optB88-vdW//rev-vdW-DF2 gives the reaction Ni(iPr-amd)2(g) + 4 AlH3(N(CH3)3)(g) → NiAl3(s) + AlH2(iPr-amd)(g) + 4 N(CH3)3(g) + 2 CH3CHCH2(g) + CH3CN(g) + 9/2 H2(g) + NH3(g) (iPr-amd: N,N'-diisopropylacetamidinate) (remark: this method missed its lab check, putting depositions too far uphill) a ΔE_elec of reaction of -0.66 eV, a free energy change of the reaction at 200 °C, 1 bar of each gas of -6.91 eV, a free energy change of the reaction at 300 °C, 1 bar of each gas of -8.11 eV and a free energy change of the reaction at 400 °C, 1 bar of each gas of -9.31 eV.
HSE06 gives interstitial Pd in α-quartz GeO2 (space group P3121) (remark: a lower state may be missing; less sure for a partly filled d or f shell; the host's gap may be too narrow; this method missed its lab check) an E(0/-) - E_VBM of 5.04 eV and an E_CBM - E(0/-) of 0.55 eV.
RPBE gives an isolated Cu adatom on Cu(110) biaxially compressed by 3% (remark: not checked against measurements) an Ea (exchange mechanism, adatom with surface atom) of 0.207 eV.
r²SCAN with half a core hole gives an O atom (of a hydroxyl; neighbours Ga at 1.91 Å (which has 4 O), Ga at 1.95 Å (5 O); H at 0.992 Å; 0.99 Å from the defect) at interstitial H (charge +1; as a hydroxyl; nearest metals Ga at 2.3 Å, Ga at 2.5 Å, Ga at 2.6 Å, Ga at 2.7 Å and Ga at 2.9 Å) in amorphous ternary oxide containing indium and gallium in a mole ratio of 1 to 5 (smeared by 1 eV, energy axis anchored to the peak position measured for ZnO) (remark: not checked against measurements; a learned potential made the glass) an absolute height of the 1st of 3 peaks in the oxygen K-edge absorption spectrum of 1.05 Mb, a X-ray absorption cross-section σ at the 2nd of 3 O K-edge peaks of 0.93 Mb and a σ_abs at the 3rd of 3 O K-edge peaks of 1.35 Mb.
transition-state theory on RPBE//r²SCAN+rVV10 gives the reaction N-H* + ZrCl4 → N-ZrCl3* + HCl (first ligand exchange) on (10-10)-oriented AlN functionalized with a single NH2 at every surface Al site and a single H at every surface N site (0.93 nm² surface cell) (remark: r2SCAN+rVV10 missed its lab check on barriers; other bonds change too; the products lie above the transition state; this method's largest rise lies between other states) a log₁₀(k / s⁻¹), barrier crossed from an intermediate, 100 °C of 7.2, a log₁₀(k / s⁻¹), barrier crossed from an intermediate, 200 °C of 8.3, a log₁₀(k / s⁻¹), barrier crossed from an intermediate, 300 °C of 9.0 and a log₁₀(k / s⁻¹), barrier crossed from an intermediate, 400 °C of 9.5.
r²SCAN on r²SCAN+rVV10 geometries gives a surface Hf atom (bonded to 6 O and H; 1.0 Å below the adsorbate-free surface's top heavy atom) beside reacted SiHMe3 (split into C3H9Si (on Hf and O) and H (on Hf)) on bare monoclinic HfO2(001) (coverage 0.95 per nm²) (remark: the surface is metastable, as it has a lower form; other products may be lower) a ground-state q_Bader(Hf) of 2.58 e and a Bader charge of Hf with the core hole (hole charge included) of 2.68 e.
r²SCAN ΔSCF on r²SCAN+rVV10 geometries predicts that a surface Zr atom (bonded to 6 O, and to N of the adsorbate; 1.4 Å below the adsorbate-free surface's top heavy atom) beside intact adsorbed Zr(NMe2)4 on hydroxylated monoclinic ZrO2 (-111) facet with 4.5 μ-OH groups per nm² (adsorbed at a surface density of 0.75 × 10¹⁴ per cm²) (remark: its lab check passed, but had no case like this; a bond of the surface opens; less sure for a transition metal in a compound) has a Zr 3d5/2 CLS relative to the substrate component of -0.09 eV, an initial-state component of the Zr 3d5/2 binding energy shift with respect to the substrate line of -0.05 eV and a relaxation contribution to the Zr 3d5/2 chemical shift with respect to the substrate peak of -0.04 eV.
r²SCAN+rVV10 gives a wurtzite AlN(0001) capacitor with shorted WSi2(110) electrodes (8 cation planes thick, tetragonal WSi2 strained to fit the film, abrupt single-domain model, polarized from bottom to top, with one N moved from the film's outermost layer into the electrode at the top interface, one per 75 Å², neutral cell, planes counted from the interface that the polarization points away from) (remark: not checked against measurements; an electrode reconstructed) a plane-resolved DOS at E = EF in cation plane no. 1 of 0.0069 per eV per cation, a plane-resolved DOS at E = EF in cation plane no. 2 of 0.00053 per eV per cation, a plane-resolved DOS at E = EF in cation plane no. 3 of 5.5e-05 per eV per cation, a plane-resolved DOS at E = EF in cation plane no. 4 of 1.5e-05 per eV per cation, a plane-resolved DOS at E = EF in cation plane no. 5 of 6.4e-05 per eV per cation and a plane-resolved DOS at E = EF in cation plane no. 6 of 0.00074 per eV per cation.
HSE06 predicts that substitutional tungsten on the gallium site in gallium(III) arsenide (GaAs) (most stable geometry for each charge state) has a relaxation volume in charge state +1 with the Fermi level at the valence band maximum of 5.1 Å3, a V_rel (q = +1, EF = CBM) of 23.8 Å3, a rate of change of the formation energy with equibiaxial tensile strain in (001), charge +1, Fermi level at the top of the valence band of -26 meV/% and a strain derivative of the defect formation energy under uniaxial tension along [110], charge state +1, Fermi level at the VBM of -13 meV/%.
r²SCAN predicts that an In atom (bonded to 4 O; to 5 O without the defect; 2.15 Å from the defect) at an O vacancy with one H 3.0 Å away (charge +1; as H on metal; the missing O was bonded to 2 In and 2 Ga; the metals nearest to the vacant site are In at 2.2 Å, Ga at 2.4 Å, Ga at 2.4 Å, In at 2.8 Å and Ga at 3.4 Å) in amorphous ternary oxide containing indium and gallium in a mole ratio of 1 to 1 (remark: not checked against measurements; a learned potential made the glass; without the cell's charged background, about 0.2 eV higher per unit of positive charge; with the core hole its sign may differ) has an initial-state In 1s binding energy relative to the average for indium in the defect-free film of 0.54 eV and an initial-state indium 1s core-electron binding energy minus that of the same atom without the defect of -0.10 eV.
PBE0-D3(BJ)/SMD//B3LYP-D4 with 12 explicit outer waters gives the displacement of 2 H2O from aqueous [Mo(H2O)6]³⁺ by one C2O4²⁻ ion to form [Mo(C2O4)(H2O)4]⁺ (ligand, in any protonation state: oxalate) (remark: the same calculation in ωB97M-V/SMD missed its lab check; the method's mean absolute error on like measurements is 3.3 log units) a log10 K_assoc at T = 25 °C of 12.9.
r²SCAN gives an O atom (neighbours Ga at 1.84 Å (which has 4 O), Ga at 1.86 Å (4 O), Ga at 2.00 Å (4 O); 3.69 Å from the defect) at interstitial H (charge -1; as H on metal; nearest metals Ga at 1.7 Å, Zn at 1.8 Å, Ga at 2.7 Å, Ga at 3.1 Å and In at 3.2 Å) in amorphous 2:3:1 indium-gallium-zinc oxide (remark: not checked against measurements; a learned potential made the glass; usually not the lowest form at this charge; without the cell's charged background, about 0.2 eV higher per unit of positive charge; with the core hole its sign may differ) an initial-state O 1s binding energy relative to the average for oxygen in the defect-free film of 0.46 eV and an initial-state oxygen 1s core-electron binding energy minus that of the same atom without the defect of -0.28 eV.
rev-vdW-DF2 gives an ordered monolayer of the phosphonic acid C7H9O3P (R-PO(OH)2 → RPO3H* + ½ H2, R = benzyl) on bare (0001)-oriented cobalt surface (4.76 × 10¹⁴ molecules/cm², 2 per cell) (remark: this kind of calculation missed its lab check; such tilts were far too large) a mean polar angle of the tail axes w.r.t. the surface normal of 19.5 degrees.
B2GP-PLYP-D3(BJ)//ωB97X-D3(BJ) gives the gas-phase dissociative ionization e⁻ + BMe3(PMe3) → BMe3 + PMe3⁺ + 2 e⁻ (remark: not checked against measurements) an Eth (thermochemical, 0 K) of 8.40 eV.
r²SCAN+rVV10 gives one Ar atom on free-standing pristine monolayer 1H-WSe2 (in its physisorption well) a calculated zone-center energy gap in a periodic sheet of 81 atoms of 1.68 eV.
rev-vdW-DF2 gives the reaction Co(acac)2(g) + 2 SiH4(g) → CoSi2(s) + 6/5 CH2CCCCH2(g) + 4 CO(g) + 43/5 H2(g) (acac: acetylacetonate) (remark: this method missed its lab check, putting depositions too far uphill) a ΔE_elec of reaction of 8.81 eV, a free energy change of the reaction at 200 °C, 1 bar of each gas of 0.22 eV, a free energy change of the reaction at 300 °C, 1 bar of each gas of -1.26 eV and a free energy change of the reaction at 400 °C, 1 bar of each gas of -2.76 eV.